Calculated properties

Within r²SCAN, SrCu2Al2Si (Cmmm) is found to have a phonon-limited resistivity at 300 K along the most conductive direction (r2SCAN) of 12.93 μΩ cm, a ρ_max/ρ_min over crystal directions in r2SCAN of 1.43, a phonon-limited resistivity at 77 K from the Ziman formula (r2SCAN) of 2.03 μΩ cm, a r2SCAN relative temperature coefficient of the electron-phonon resistivity, d(ln ρ)/dT, at 300 K of 0.376 % per K, a r2SCAN Drude scattering time τ at 300 K of 12.8 fs and a r2SCAN plasma frequency of 5.11 eV.

Within r²SCAN, Y4PtAu3Sn4 (P-43m) is found to have a phonon-limited resistivity at 300 K along the most conductive direction (r2SCAN) of 26.89 μΩ cm, a ρ_max/ρ_min over crystal directions in r2SCAN of 1.00, a phonon-limited resistivity at 77 K from the Ziman formula (r2SCAN) of 4.58 μΩ cm, a r2SCAN relative temperature coefficient of the electron-phonon resistivity, d(ln ρ)/dT, at 300 K of 0.355 % per K, a r2SCAN Drude scattering time τ at 300 K of 23.4 fs and a r2SCAN plasma frequency of 2.79 eV.

Within r²SCAN, HfTi3Ir4GeSb3 (R3m) is found to have a phonon-limited resistivity at 300 K along the most conductive direction (r2SCAN) of 158.63 μΩ cm, a ρ_max/ρ_min over crystal directions in r2SCAN of 1.51, a phonon-limited resistivity at 77 K from the Ziman formula (r2SCAN) of 24.34 μΩ cm, a r2SCAN relative temperature coefficient of the electron-phonon resistivity, d(ln ρ)/dT, at 300 K of 0.371 % per K, a r2SCAN Drude scattering time τ at 300 K of 8.2 fs and a r2SCAN plasma frequency of 1.82 eV.

Within r²SCAN, PbW4O12 (Im-3m) is found to have a phonon-limited resistivity at 300 K along the most conductive direction (r2SCAN) of 14.62 μΩ cm.

DyPtAl (Pnma) was studied in r²SCAN, where its phonon-limited resistivity at 300 K along the most conductive direction (r2SCAN) equals 27.65 μΩ cm.

Within r²SCAN, Hf2AlC MAX phase (P63/mmc) is found to have a phonon-limited resistivity at 300 K along the most conductive direction (r2SCAN) of 11.86 μΩ cm, a ρ_max/ρ_min over crystal directions in r2SCAN of 3.72, a phonon-limited resistivity at 77 K from the Ziman formula (r2SCAN) of 2.12 μΩ cm, a r2SCAN relative temperature coefficient of the electron-phonon resistivity, d(ln ρ)/dT, at 300 K of 0.388 % per K, a r2SCAN Drude scattering time τ at 300 K of 16.9 fs and a r2SCAN plasma frequency of 4.30 eV.

Within r²SCAN, perovskite CaNbO3 is found to have a phonon-limited resistivity at 300 K along the most conductive direction (r2SCAN) of 20.77 μΩ cm.

Ca3Rh (C2/m) was studied in r²SCAN, where its phonon-limited resistivity at 300 K along the most conductive direction (r2SCAN) equals 15.98 μΩ cm, its ρ_max/ρ_min over crystal directions in r2SCAN equals 1.49, its phonon-limited resistivity at 77 K from the Ziman formula (r2SCAN) equals 4.02 μΩ cm, its r2SCAN relative temperature coefficient of the electron-phonon resistivity, d(ln ρ)/dT, at 300 K equals 0.346 % per K, its r2SCAN Drude scattering time τ at 300 K equals 23.7 fs and its r2SCAN plasma frequency equals 3.25 eV.

Within r²SCAN, Ni4Be3Si2 (R-3m) is found to have a phonon-limited resistivity at 300 K along the most conductive direction (r2SCAN) of 9.31 μΩ cm, a ρ_max/ρ_min over crystal directions in r2SCAN of 1.36, a phonon-limited resistivity at 77 K from the Ziman formula (r2SCAN) of 0.87 μΩ cm, a r2SCAN relative temperature coefficient of the electron-phonon resistivity, d(ln ρ)/dT, at 300 K of 0.432 % per K, a r2SCAN Drude scattering time τ at 300 K of 17.3 fs and a r2SCAN plasma frequency of 5.26 eV.

Within r²SCAN, Hf2B2C (R-3m) is found to have a phonon-limited resistivity at 300 K along the most conductive direction (r2SCAN) of 6.76 μΩ cm, a ρ_max/ρ_min over crystal directions in r2SCAN of 1.11, a Ziman resistivity ρ_e-ph at T = 77 K of 0.56 μΩ cm, a r2SCAN relative temperature coefficient of the electron-phonon resistivity, d(ln ρ)/dT, at 300 K of 0.513 % per K, a r2SCAN Drude scattering time τ at 300 K of 35.1 fs and a r2SCAN plasma frequency of 4.38 eV.

DyCuAl3 (I4mm) was studied in r²SCAN, where its phonon-limited resistivity at 300 K along the most conductive direction (r2SCAN) equals 10.15 μΩ cm, its ρ_max/ρ_min over crystal directions in r2SCAN equals 1.86, its phonon-limited resistivity at 77 K from the Ziman formula (r2SCAN) equals 1.84 μΩ cm, its r2SCAN relative temperature coefficient of the electron-phonon resistivity, d(ln ρ)/dT, at 300 K equals 0.374 % per K, its r2SCAN Drude scattering time τ at 300 K equals 18.3 fs and its r2SCAN plasma frequency equals 4.72 eV.

tetragonal Mo5Si3 (I4/mcm) was studied in r²SCAN, where its phonon-limited resistivity at 300 K along the most conductive direction (r2SCAN) equals 41.55 μΩ cm, its ρ_max/ρ_min over crystal directions in r2SCAN equals 1.20, its phonon-limited resistivity at 77 K from the Ziman formula (r2SCAN) equals 5.30 μΩ cm, its r2SCAN relative temperature coefficient of the electron-phonon resistivity, d(ln ρ)/dT, at 300 K equals 0.381 % per K, its r2SCAN Drude scattering time τ at 300 K equals 9.4 fs and its r2SCAN plasma frequency equals 3.44 eV.